First-principles data

tetragonal CaMg6ZnO8 [P4/mmm, no. 123]
functional: r²SCAN
⟨q_Bader⟩(Ca): 1.49 e
⟨q_Bader⟩(Mg): 1.75 e
⟨q_Bader⟩(Zn): 1.28 e
⟨q_Bader⟩(O): -1.65 e